Simulation summary

We ran DFT-r2SCAN on a Zn atom (bonded to 3 O and 1 H; to 4 O without the defect; 1.66 Å from the defect) at an O vacancy with one H 3.4 Å away (charge -1; as H on metal; the missing O was bonded to 4 Zn; the metals nearest to the vacant site are In at 1.8 Å, Zn at 1.9 Å, Zn at 1.9 Å, Zn at 2.7 Å and Zn at 3.1 Å) in a-InZnO (In:Zn = 1:3) (remark: such values missed their lab check; a learned potential made the glass; it may ionize in a larger cell; metals trap two of the electrons, and in HSE06 such forms are almost never as stable as charge +1) and found that its nuclear quadrupole coupling constant C_Q of ⁶⁷Zn is 15.5 MHz and its asymmetry parameter η of the electric field gradient tensor is 0.52.